Computed values

LAK ΔSCF on r²SCAN geometries predicts that an O atom (neighbours Ga at 1.83 Å (which has 4 O), Zn at 1.89 Å (3 O), Zn at 1.97 Å (4 O); 2.54 Å from the defect) at an O vacancy holding one H (charge -1; as H on metal; the missing O was bonded to 1 Ga and 2 Zn; nearest metals Ga at 1.8 Å, Zn at 2.0 Å, Zn at 2.7 Å, Ga at 3.0 Å and Ga at 3.3 Å) in amorphous InGaZnO4 (cooled at 3 K/ps) (remark: not checked against measurements; a learned potential made the glass; metals trap two of the electrons, and in HSE06 such forms are almost never as stable as charge +1; includes a lasting rearrangement of the glass; without the cell's charged background, about 0.2 eV higher per unit of positive charge) has a XPS chemical shift ΔE_b of the O 1s level relative to its mean in the defect-free film of -0.42 eV.